Relaxed structures from a DFT study of a Si vacancy near the interface of nitrided SiO2 on the polar faces of 4H-SiC

They can include metastable forms and reference structures, such as a clean host or a free molecule. Learned potentials proposed many of the starting structures, and made any amorphous part.

A periodic cell (C83H3N13O62Si121, charge +4), relaxed in r2SCAN:
282
Lattice="11.0972 0 0 -0.4268 11.089 0 -0.4669 -0.38 26.8402" pbc="T T T"
C 7.974 0.644 0.521
C 2.013 2.031 0.686
C 3.1 7.338 0.684
N 7.559 8.444 0.728
C 10.125 2.826 0.768
C 1.23 4.915 0.79
N 4.978 1.436 0.927
N 7.099 3.47 0.919
N 4.095 4.245 0.919
C 6.601 7.535 0.88
N 5.241 9.752 0.861
N 9.17 5.639 0.958
N 2.466 10.346 0.978
Si 5.789 4.619 1.123
N 10.654 10.832 1.134
Si -0.179 6.068 1.161
Si 6.925 10.088 1.2
Si 9.684 1.074 1.346
Si 6.666 1.845 1.343
Si 3.705 2.599 1.345
Si 4.851 8.086 1.278
Si 1.668 0.396 1.419
Si 0.757 3.25 1.398
Si 8.741 3.981 1.403
Si 2.89 5.503 1.39
Si 4.084 10.891 1.401
Si 8.145 6.896 1.488
Si 1.886 8.781 1.486
C -0.28 9.674 1.808
C 5.892 4.912 3.077
C -0.076 6.351 3.082
C 10.181 9.328 3.083
C 7.141 10.034 3.122
C 9.694 1.146 3.22
C 6.722 1.862 3.228
C 3.717 2.633 3.242
C 2.889 5.589 3.247
C 4.989 7.844 3.174
C 1.625 0.444 3.297
C 0.753 3.346 3.262
C 8.839 4.07 3.261
C 8.068 7.085 3.286
C 2.043 8.562 3.312
C 4.14 10.796 3.283
Si 5.445 3.145 3.812
Si 10.563 4.596 3.825
Si 4.603 6.101 3.806
Si 1.615 6.819 3.843
Si 9.789 7.569 3.811
Si 6.721 8.32 3.821
Si 8.833 10.521 3.804
Si 6.283 0.167 3.876
Si 3.32 0.939 3.937
Si 0.312 1.642 3.899
Si 8.412 2.361 3.887
Si 2.46 3.863 3.887
Si 7.578 5.331 3.854
Si 3.746 9.069 3.906
Si 0.823 9.819 3.944
C 5.454 3.141 5.724
C 10.566 4.621 5.725
C 7.569 5.347 5.738
C 4.605 6.089 5.719
C 1.601 6.818 5.744
C 9.74 7.58 5.712
C 6.719 8.306 5.725
C 8.855 10.494 5.712
C 6.299 0.16 5.769
C 3.314 0.915 5.811
C 0.31 1.642 5.777
C 8.43 2.372 5.766
C 2.46 3.866 5.767
C 3.738 9.04 5.79
C 0.743 9.785 5.798
Si 1.6 0.424 6.412
Si 9.702 1.131 6.375
Si 6.721 1.894 6.384
Si 3.75 2.648 6.39
Si 0.747 3.379 6.373
Si 8.853 4.115 6.357
Si 5.87 4.858 6.376
Si 2.898 5.594 6.367
Si -0.101 6.337 6.368
Si 8.011 7.075 6.353
Si 5.021 7.802 6.387
Si 2.031 8.533 6.409
Si 10.133 9.285 6.393
Si 7.148 10.017 6.382
Si 4.165 10.763 6.421
C 8.846 4.119 8.237
C 1.597 0.396 8.283
C 9.7 1.124 8.253
C 6.715 1.892 8.278
C 3.753 2.641 8.273
C 0.746 3.372 8.26
C 5.866 4.852 8.271
C 2.897 5.595 8.257
C -0.117 6.338 8.25
C 8.007 7.069 8.26
C 5.014 7.798 8.282
C 2.02 8.536 8.304
C 10.132 9.283 8.283
C 7.143 10.015 8.276
C 4.156 10.755 8.309
Si 10.107 2.861 8.841
Si -0.105 -0.085 8.927
Si 7.998 0.649 8.914
Si 5.014 1.393 8.93
Si 2.051 2.114 8.876
Si 7.15 3.619 8.907
Si 4.167 4.36 8.928
Si 1.185 5.125 8.865
Si 9.288 5.828 8.904
Si 6.299 6.569 8.916
Si 3.311 7.301 8.939
Si 0.308 8.042 8.936
Si 8.43 8.79 8.919
Si 5.439 9.513 8.932
Si 2.448 10.258 8.95
C 2.057 2.093 10.742
C 10.091 2.86 10.693
C 1.176 5.136 10.731
C -0.103 -0.077 10.83
C 7.993 0.655 10.811
C 5 1.391 10.822
C 7.149 3.623 10.805
C 4.159 4.358 10.838
C 9.283 5.824 10.811
C 6.289 6.569 10.816
C 3.292 7.294 10.847
C 0.286 8.039 10.844
C 8.424 8.801 10.814
C 5.424 9.504 10.831
C 2.43 10.251 10.857
Si 0.726 3.374 11.144
Si 9.709 1.173 11.436
Si 6.704 1.905 11.441
Si 8.868 4.095 11.435
Si 7.997 7.075 11.436
Si 1.59 0.42 11.512
Si 3.709 2.635 11.466
Si 5.871 4.852 11.477
Si 2.848 5.57 11.494
Si -0.119 6.305 11.491
Si 4.992 7.776 11.497
Si 1.984 8.518 11.494
Si 10.121 9.304 11.482
Si 7.123 10.025 11.454
Si 4.143 10.752 11.466
C 0.753 3.331 12.868
C 9.734 1.185 13.329
C 6.696 1.9 13.302
C 8.009 7.073 13.295
C 7.12 10.023 13.332
C 4.146 10.723 13.348
C 3.702 2.63 13.363
C 8.916 4.059 13.351
C 5.919 4.845 13.384
C 2.836 5.516 13.429
C -0.118 6.259 13.44
C 4.98 7.734 13.413
C 1.975 8.49 13.372
C 10.121 9.323 13.385
C 1.599 0.425 13.487
Si 0.358 1.857 13.912
Si 8.408 2.377 13.949
Si 2.212 3.757 13.911
Si -0.37 4.402 13.927
Si 7.668 5.353 13.94
Si 6.26 0.18 13.962
Si 3.335 0.907 14.02
Si 5.428 3.148 14.015
Si 9.672 7.605 13.989
Si 6.704 8.284 13.987
Si 3.682 8.999 13.952
Si 8.807 10.571 13.96
Si 4.558 5.979 14.084
Si 1.562 6.747 14.124
Si 0.717 9.754 14.103
C 0.734 3.317 15.2
O 7.953 5.469 15.542
H 6.716 8.281 15.465
O 3.641 0.981 15.629
O 8.397 2.196 15.577
O 3.48 8.949 15.566
O 8.561 10.752 15.582
N 6.308 0.422 15.688
O 4.564 5.679 15.707
N 9.487 7.793 15.69
N 5.384 3.111 15.757
N 0.735 9.427 15.831
N 1.628 6.797 15.887
Si 7.928 0.758 16.224
Si 5.06 1.47 16.311
H 0.714 3.29 16.288
Si 2.136 8.439 16.335
Si 8.982 6.326 16.468
O 10.364 5.453 16.681
Si -0.637 8.797 16.734
Si 5.016 4.494 16.769
Si 0.596 6.258 17.233
O 6.138 5.145 17.739
O 0.012 7.695 17.74
O 7.905 0.845 17.796
O 3.896 3.914 17.823
O 8.232 6.736 17.802
O 9.754 9.724 17.845
O 4.898 1.508 17.913
O 2.59 8.385 17.851
Si 6.876 6.32 18.582
O 1.084 5.654 18.674
O 5.942 7.638 18.693
Si 3.983 2.578 18.765
O 0.26 0.662 18.9
O 2.512 1.968 19.006
Si 7.592 0.351 19.303
O 6.009 10.299 19.334
Si 9.99 10.475 19.265
Si 2.45 8.831 19.393
O 2.05 10.395 19.359
Si 1.719 0.717 19.614
O 8.974 -0.262 19.833
Si 5.516 8.794 19.753
O 7.413 5.789 20.005
O 3.928 8.745 20.023
Si 0.62 6.38 20.106
O 1.395 7.827 20.121
O 7.358 1.698 20.158
O 4.659 2.806 20.199
O 10.08 6.2 20.238
O -0.4 9.776 20.584
O 8.891 3.825 20.925
Si 8.754 5.455 20.855
O 6.212 8.367 21.14
O 1.456 0.789 21.228
Si 7.881 2.635 21.384
O 1.123 5.701 21.497
Si 5.104 2.554 21.725
Si 0.218 10.604 21.858
O 6.516 3.316 21.976
O 5.414 1.002 22.124
O 7.669 10.195 22.245
O 8.482 5.957 22.377
O 8.588 1.692 22.509
Si 6.567 9.061 22.532
O 3.89 3.013 22.678
O 10.55 -0.009 22.823
O 1.25 9.787 22.822
Si 8.98 0.202 23.014
Si 1.327 5.764 23.085
O 5.279 9.735 23.24
Si 5.246 0.165 23.492
O 2.535 6.775 23.484
O 7.092 7.937 23.529
O 1.728 4.277 23.551
Si 7.696 6.47 23.673
O 3.687 0.173 23.845
Si 3.082 3.521 23.958
O 0.068 6.233 24.01
O 6.527 5.453 24.178
Si 2.057 10.25 24.151
O 8.627 -0.067 24.605
O 4.084 4.507 24.744
O 6.102 0.784 24.761
Si 3.073 7.43 24.843
O 8.727 6.632 24.907
O 2.709 8.983 24.908
O 2.581 2.391 25.003
Si 5.23 5.547 25.109
O 4.646 7.078 25.065
O 1.51 -0.03 25.174
O -0.102 2.006 25.192
Si 10.138 5.969 25.219
O 8.216 2.307 25.336
O 9.929 4.359 25.405
Si 7.564 0.803 25.458
Si 1.388 1.516 25.632
Si 9.702 2.8 25.764
O 2.357 6.735 26.155
H 0.875 4.483 26.543
O 5.594 5.235 26.682
O -0.52 6.676 26.681

A periodic cell (C83H3N13O62Si121), relaxed in r2SCAN:
282
Lattice="11.0972 0 0 -0.4268 11.089 0 -0.4669 -0.38 26.8402" pbc="T T T"
C 0.49 7.643 0.479
C 7.984 0.688 0.553
C 2.07 2.092 0.724
C 3.27 7.275 0.671
C 10.11 2.958 0.809
C 6.283 6.465 0.769
N 11.069 0.102 0.908
N 5.006 1.383 0.934
C 1.209 5.022 0.863
N 8.139 8.67 0.874
N 5.359 9.576 0.874
N 2.451 10.287 0.938
N 7.08 3.595 0.977
N 4.18 4.282 0.974
N 9.209 5.812 0.995
Si 7.112 9.958 1.238
Si 9.76 1.106 1.308
Si 5.031 7.867 1.28
Si 2.023 8.62 1.304
Si 1.563 0.372 1.375
Si 6.688 1.883 1.352
Si 3.764 2.593 1.371
Si 0.756 3.296 1.429
Si 8.751 4.124 1.43
Si 5.823 4.757 1.441
Si 2.937 5.502 1.423
Si 7.993 7.091 1.406
Si 4.136 10.772 1.367
Si -0.22 6.157 1.458
C 9.667 1.148 3.232
C 4.98 7.777 3.197
C 1.972 8.507 3.195
C 7.106 10.035 3.2
C 1.592 0.4 3.279
C 6.7 1.859 3.252
C 3.71 2.6 3.27
C 0.734 3.334 3.296
C 8.814 4.09 3.303
C 5.841 4.825 3.308
C 2.867 5.57 3.288
C -0.136 6.297 3.292
C 7.956 7.039 3.296
C 4.131 10.746 3.259
C 10.094 9.273 3.464
Si 8.789 10.525 3.831
Si 6.265 0.145 3.884
Si 3.288 0.883 3.908
Si 0.286 1.603 3.891
Si 8.393 2.357 3.895
Si 5.419 3.09 3.906
Si 2.444 3.83 3.913
Si 10.529 4.556 3.917
Si 7.538 5.323 3.93
Si 4.573 6.067 3.901
Si 1.578 6.795 3.886
Si 9.653 7.521 3.889
Si 6.692 8.305 3.858
Si 3.704 9.018 3.854
Si 0.736 9.772 3.86
C 6.262 0.145 5.79
C 3.285 0.884 5.801
C 0.289 1.616 5.787
C 8.399 2.36 5.792
C 5.422 3.099 5.797
C 2.437 3.841 5.798
C 10.537 4.577 5.797
C 7.542 5.325 5.811
C 4.568 6.068 5.792
C 1.574 6.799 5.782
C 9.673 7.539 5.8
C 6.68 8.287 5.774
C 3.697 9.01 5.767
C 0.721 9.747 5.782
C 8.818 10.493 5.773
Si 1.575 0.386 6.4
Si 9.677 1.124 6.397
Si 6.695 1.865 6.421
Si 3.719 2.609 6.416
Si 0.726 3.343 6.407
Si 8.82 4.09 6.409
Si 5.839 4.827 6.424
Si 2.865 5.57 6.409
Si -0.136 6.307 6.404
Si 7.958 7.052 6.417
Si 4.981 7.789 6.413
Si 2 8.517 6.416
Si 10.104 9.267 6.402
Si 7.109 10.004 6.407
Si 4.13 10.736 6.415
C 1.574 0.371 8.283
C 9.68 1.111 8.28
C 6.696 1.869 8.312
C 3.723 2.612 8.295
C 0.726 3.345 8.29
C 8.819 4.096 8.283
C 5.837 4.829 8.314
C 2.867 5.57 8.291
C -0.142 6.316 8.284
C 7.971 7.052 8.313
C 4.981 7.784 8.309
C 1.996 8.518 8.318
C 10.109 9.267 8.303
C 7.117 10.001 8.305
C 4.13 10.732 8.314
Si -0.127 -0.099 8.934
Si 7.976 0.636 8.937
Si 4.988 1.373 8.942
Si 2.025 2.088 8.89
Si 10.085 2.846 8.87
Si 7.121 3.6 8.938
Si 4.134 4.335 8.95
Si 1.155 5.102 8.89
Si 9.258 5.812 8.932
Si 6.261 6.554 8.945
Si 0.282 8.03 8.948
Si 8.403 8.779 8.939
Si 5.41 9.501 8.948
Si 3.279 7.286 8.955
Si 2.421 10.242 8.954
C 10.079 2.843 10.721
C -0.117 -0.09 10.842
C 7.98 0.64 10.836
C 4.984 1.373 10.838
C 2.036 2.076 10.753
C 7.13 3.605 10.835
C 1.157 5.114 10.754
C 9.264 5.809 10.836
C 6.267 6.552 10.842
C 8.407 8.786 10.835
C 4.138 4.336 10.86
C 3.272 7.278 10.865
C 0.272 8.025 10.86
C 5.406 9.491 10.85
C 2.416 10.236 10.867
Si 0.724 3.342 11.157
Si 9.701 1.151 11.441
Si 6.692 1.88 11.447
Si 8.858 4.072 11.443
Si 7.982 7.055 11.441
Si 1.582 0.401 11.505
Si 3.697 2.607 11.467
Si 5.857 4.829 11.483
Si 2.838 5.548 11.494
Si -0.128 6.284 11.491
Si 4.978 7.759 11.497
Si 1.977 8.503 11.49
Si 10.111 9.288 11.478
Si 7.112 10.006 11.459
Si 4.133 10.734 11.466
C 0.729 3.336 12.883
C 9.72 1.178 13.342
C 6.678 1.891 13.317
C 7.992 7.065 13.307
C 7.105 10.015 13.348
C 3.683 2.618 13.378
C 8.896 4.058 13.365
C 5.898 4.839 13.4
C 2.821 5.511 13.435
C -0.133 6.261 13.448
C 4.963 7.73 13.422
C 1.963 8.495 13.376
C 10.107 9.319 13.39
C 4.131 10.72 13.357
C 1.586 0.424 13.498
Si 0.353 1.846 13.906
Si 8.401 2.365 13.934
Si 2.208 3.743 13.898
Si -0.379 4.391 13.909
Si 7.656 5.338 13.931
Si 3.679 8.992 13.934
Si 6.251 0.166 13.953
Si 3.329 0.895 14.014
Si 5.418 3.134 13.997
Si 9.671 7.591 13.962
Si 6.693 8.271 13.979
Si 8.8 10.56 13.951
Si 4.547 5.97 14.065
Si 1.564 6.743 14.084
Si 0.712 9.752 14.075
C 0.731 3.306 15.204
O 7.946 5.461 15.548
H 6.706 8.262 15.46
O 3.635 0.975 15.64
O 8.385 2.196 15.575
O 3.485 8.958 15.559
O 8.553 10.742 15.589
N 6.299 0.413 15.699
O 4.554 5.686 15.709
N 9.501 7.784 15.676
N 5.374 3.109 15.76
N 0.731 9.439 15.826
N 1.636 6.811 15.863
Si 7.921 0.757 16.203
Si 5.055 1.469 16.301
H 0.716 3.28 16.293
Si 2.132 8.454 16.299
Si 8.99 6.325 16.435
Si 5.017 4.5 16.744
O 10.364 5.45 16.693
Si -0.625 8.783 16.706
Si 0.615 6.264 17.17
O 6.135 5.17 17.726
O 0.03 7.688 17.728
O 7.919 0.867 17.783
O 3.924 3.935 17.846
O 8.244 6.763 17.771
O 2.59 8.447 17.826
O 9.758 9.693 17.838
O 4.906 1.516 17.918
Si 6.892 6.343 18.537
O 1.175 5.657 18.588
O 5.978 7.673 18.696
O 0.305 0.642 18.83
Si 4.008 2.593 18.766
O 2.526 1.998 18.999
Si 10.024 10.471 19.226
Si 7.635 0.387 19.29
O 6.046 10.337 19.341
Si 2.484 8.86 19.369
O 2.102 10.43 19.411
Si 1.735 0.742 19.593
Si 5.554 8.831 19.748
O 9.022 -0.228 19.803
O 7.457 5.808 19.95
Si 0.71 6.37 20.008
O 3.964 8.763 19.996
O 7.427 1.741 20.145
O 10.172 6.206 20.131
O 1.447 7.834 20.093
O 4.658 2.807 20.221
O -0.366 9.799 20.562
Si 8.828 5.519 20.762
O 8.949 3.893 20.887
O 6.241 8.43 21.149
O 1.407 0.863 21.19
O 1.258 5.622 21.347
Si 7.941 2.703 21.356
Si 5.157 2.595 21.74
Si 0.21 10.659 21.839
O 6.569 3.375 21.922
O 5.466 1.051 22.144
O 8.605 6.149 22.229
O 7.588 10.425 22.153
O 8.677 1.825 22.503
Si 6.606 9.203 22.505
O 4.008 3.081 22.75
O 10.522 0.009 22.786
O 1.268 9.889 22.799
Si 1.365 5.749 22.945
Si 8.969 0.311 23.012
O 5.303 9.79 23.247
O 2.377 6.909 23.42
Si 5.29 0.225 23.53
O 1.877 4.35 23.525
Si 7.762 6.63 23.499
O 7.343 8.169 23.461
O 6.47 5.682 23.704
O -0.048 6.076 23.668
O 3.725 0.217 23.846
Si 3.219 3.627 24.036
Si 2.047 10.35 24.154
O 8.611 -0.017 24.569
O 4.625 7.291 24.657
O 6.141 0.85 24.775
O 4.236 4.655 24.76
Si 5.331 5.835 24.833
O 8.725 6.603 24.796
Si 3.035 7.515 24.761
O 2.593 9.04 24.916
Si 10.15 5.953 24.982
O 1.527 0.121 25.127
O 2.663 2.517 25.066
O -0.036 2.149 25.225
O 8.275 2.333 25.341
O 9.975 4.429 25.422
Si 7.599 0.829 25.532
Si 1.442 1.637 25.7
Si 9.731 2.86 25.836
O -0.132 7.11 26.049
O 2.573 6.679 26.095
O 6.128 5.84 26.226
H 0.784 4.635 26.612

A periodic cell (C83H3N13O62Si121, charge +2), relaxed in r2SCAN:
282
Lattice="11.0972 0 0 -0.4268 11.089 0 -0.4669 -0.38 26.8402" pbc="T T T"
C 7.975 0.643 0.525
C 2.014 2.032 0.69
C 3.103 7.341 0.694
N 7.56 8.445 0.735
C 10.125 2.827 0.774
C 1.229 4.917 0.794
N 4.978 1.437 0.93
N 7.099 3.472 0.92
N 4.094 4.245 0.921
C 6.601 7.536 0.885
N 5.241 9.753 0.866
N 9.168 5.641 0.959
N 2.466 10.347 0.98
Si 5.788 4.62 1.138
N 10.655 10.836 1.138
Si -0.18 6.07 1.173
Si 6.924 10.088 1.217
Si 4.852 8.088 1.295
Si 1.667 0.396 1.433
Si 9.687 1.073 1.36
Si 6.665 1.847 1.356
Si 3.706 2.6 1.359
Si 0.757 3.252 1.409
Si 8.74 3.983 1.416
Si 2.89 5.505 1.402
Si 4.084 10.892 1.415
Si 8.143 6.895 1.502
Si 1.888 8.783 1.5
C -0.283 9.675 1.819
C 5.893 4.915 3.08
C -0.075 6.355 3.084
C 10.18 9.33 3.086
C 7.143 10.035 3.128
C 9.694 1.148 3.225
C 6.724 1.863 3.232
C 3.717 2.634 3.246
C 4.99 7.846 3.181
C 1.627 0.447 3.302
C 0.754 3.347 3.265
C 8.84 4.071 3.265
C 2.889 5.59 3.251
C 8.068 7.087 3.293
C 2.046 8.564 3.318
C 4.141 10.798 3.287
Si 5.446 3.145 3.827
Si 10.563 4.597 3.839
Si 4.603 6.102 3.821
Si 9.79 7.571 3.827
Si 6.722 8.322 3.839
Si 8.834 10.523 3.82
Si 6.284 0.169 3.892
Si 0.313 1.643 3.914
Si 8.413 2.363 3.902
Si 2.461 3.864 3.901
Si 7.579 5.332 3.87
Si 1.616 6.82 3.858
Si 3.748 9.071 3.922
Si 3.321 0.941 3.951
Si 0.828 9.821 3.958
C 5.454 3.143 5.727
C 10.566 4.623 5.728
C 7.568 5.349 5.744
C 4.604 6.091 5.723
C 1.6 6.82 5.748
C 9.74 7.582 5.717
C 6.719 8.308 5.731
C 8.855 10.496 5.718
C 6.299 0.163 5.774
C 3.314 0.917 5.815
C 0.31 1.645 5.781
C 8.43 2.375 5.771
C 2.46 3.868 5.771
C 3.738 9.043 5.795
C 0.742 9.787 5.801
Si 1.6 0.426 6.428
Si 9.703 1.134 6.392
Si 6.721 1.897 6.401
Si 3.75 2.65 6.405
Si 0.747 3.382 6.391
Si 8.852 4.118 6.374
Si 5.868 4.86 6.393
Si 2.897 5.595 6.384
Si -0.102 6.34 6.384
Si 8.01 7.077 6.371
Si 5.02 7.804 6.404
Si 2.03 8.535 6.426
Si 10.132 9.288 6.409
Si 7.147 10.02 6.399
Si 4.164 10.766 6.438
C 8.846 4.12 8.242
C 1.597 0.397 8.284
C 9.701 1.126 8.257
C 6.715 1.893 8.281
C 3.753 2.642 8.274
C 0.747 3.373 8.261
C 5.865 4.852 8.275
C 2.896 5.596 8.26
C -0.117 6.339 8.254
C 8.006 7.071 8.265
C 5.013 7.799 8.286
C 2.02 8.537 8.308
C 10.132 9.286 8.287
C 7.143 10.017 8.28
C 4.157 10.757 8.312
Si -0.106 -0.079 8.937
Si 7.996 0.655 8.924
Si 5.011 1.399 8.94
Si 2.05 2.117 8.883
Si 10.106 2.867 8.852
Si 7.146 3.623 8.917
Si 4.162 4.363 8.938
Si 1.181 5.128 8.876
Si 9.286 5.831 8.915
Si 6.294 6.572 8.926
Si 3.306 7.305 8.949
Si 0.305 8.046 8.946
Si 8.427 8.794 8.929
Si 5.436 9.518 8.942
Si 2.444 10.263 8.959
C 2.055 2.096 10.736
C 10.096 2.86 10.697
C 1.178 5.133 10.734
C -0.101 -0.076 10.832
C 7.996 0.656 10.814
C 5.002 1.391 10.825
C 7.15 3.621 10.809
C 4.159 4.356 10.84
C 9.284 5.824 10.814
C 6.29 6.567 10.819
C 0.29 8.04 10.848
C 8.426 8.799 10.817
C 5.426 9.504 10.833
C 3.292 7.294 10.85
C 2.433 10.251 10.859
Si 0.741 3.361 11.147
Si 9.717 1.167 11.433
Si 6.71 1.897 11.437
Si 8.875 4.087 11.433
Si 8.002 7.068 11.434
Si 7.131 10.02 11.449
Si 1.598 0.418 11.502
Si 3.714 2.627 11.459
Si 5.877 4.845 11.473
Si 2.856 5.565 11.491
Si -0.111 6.299 11.488
Si 4.999 7.772 11.492
Si 1.994 8.515 11.492
Si 10.127 9.299 11.478
Si 4.151 10.746 11.461
C 0.74 3.35 12.87
C 9.732 1.19 13.328
C 6.693 1.902 13.301
C 8.005 7.075 13.295
C 7.12 10.027 13.33
C 4.144 10.726 13.346
C 3.695 2.629 13.362
C 8.906 4.068 13.352
C 5.911 4.848 13.384
C 2.832 5.522 13.428
C -0.124 6.271 13.441
C 4.976 7.739 13.411
C 1.972 8.499 13.374
C 10.118 9.326 13.385
C 1.597 0.432 13.486
Si 6.264 0.175 13.94
Si 0.365 1.858 13.896
Si 8.412 2.374 13.93
Si 2.219 3.753 13.889
Si -0.369 4.401 13.903
Si 7.666 5.348 13.925
Si 3.688 8.997 13.937
Si 8.812 10.57 13.943
Si 3.339 0.903 13.999
Si 5.43 3.142 13.988
Si 9.677 7.599 13.97
Si 6.706 8.282 13.969
Si 4.561 5.977 14.062
Si 1.568 6.743 14.098
Si 0.722 9.757 14.079
C 0.741 3.316 15.192
H 6.718 8.281 15.449
O 7.943 5.471 15.54
O 3.639 0.977 15.621
O 8.394 2.197 15.569
O 3.483 8.948 15.561
O 8.565 10.748 15.577
N 6.308 0.415 15.681
N 5.381 3.106 15.746
O 4.57 5.685 15.701
N 9.49 7.789 15.684
N 0.732 9.435 15.826
N 1.623 6.799 15.881
Si 7.929 0.757 16.196
Si 5.06 1.466 16.285
H 0.726 3.288 16.28
Si 2.13 8.441 16.306
Si 8.979 6.325 16.448
Si 5.015 4.49 16.738
O 10.355 5.452 16.699
Si -0.633 8.793 16.713
Si 0.595 6.265 17.21
O 6.13 5.131 17.739
O 0.01 7.698 17.742
O 7.914 0.84 17.779
O 3.9 3.916 17.818
O 8.233 6.729 17.797
O 2.58 8.402 17.836
O 9.753 9.714 17.842
O 4.897 1.502 17.899
Si 6.876 6.308 18.558
Si 3.988 2.574 18.739
O 1.083 5.662 18.667
O 5.944 7.63 18.689
O 0.262 0.66 18.895
O 2.514 1.973 19.006
Si 9.989 10.47 19.248
Si 7.598 0.349 19.276
O 6.018 10.293 19.331
Si 2.449 8.833 19.372
O 2.057 10.4 19.38
Si 1.72 0.722 19.606
Si 5.516 8.789 19.737
O 8.979 -0.253 19.831
O 7.408 5.786 19.996
O 3.928 8.743 20.009
O 7.355 1.691 20.146
Si 0.618 6.389 20.085
O 1.399 7.834 20.12
O 4.654 2.792 20.189
O 10.077 6.203 20.241
O -0.405 9.778 20.581
Si 8.749 5.454 20.839
O 8.889 3.821 20.916
O 6.201 8.365 21.135
O 1.444 0.801 21.223
Si 7.879 2.629 21.367
O 1.118 5.713 21.488
Si 5.103 2.544 21.709
Si 0.214 10.61 21.847
O 6.515 3.309 21.964
O 5.418 0.996 22.122
O 7.67 10.187 22.241
O 8.473 5.945 22.368
O 8.583 1.688 22.499
Si 6.564 9.056 22.523
O 3.896 3.004 22.675
O 10.546 -0.01 22.821
O 1.248 9.797 22.816
Si 8.975 0.2 23.008
Si 1.323 5.763 23.073
O 5.283 9.733 23.244
Si 5.251 0.164 23.493
O 1.732 4.274 23.527
O 2.528 6.773 23.487
O 7.091 7.929 23.518
Si 7.693 6.461 23.666
O 3.691 0.174 23.842
Si 3.082 3.518 23.95
O 0.065 6.22 24.008
Si 2.056 10.254 24.146
O 6.523 5.45 24.179
O 8.62 -0.071 24.599
O 4.08 4.508 24.734
O 6.104 0.783 24.761
Si 3.069 7.429 24.846
O 8.728 6.625 24.896
O 2.71 8.983 24.894
O 2.574 2.393 24.994
Si 5.226 5.544 25.115
O 4.644 7.075 25.056
O 1.514 -0.027 25.171
O -0.102 2.002 25.198
Si 10.136 5.959 25.222
O 8.22 2.298 25.336
O 9.924 4.35 25.398
Si 7.565 0.796 25.469
Si 1.39 1.517 25.644
Si 9.702 2.794 25.777
O 2.357 6.743 26.159
H 0.875 4.484 26.548
O 5.587 5.229 26.682
O -0.523 6.667 26.676
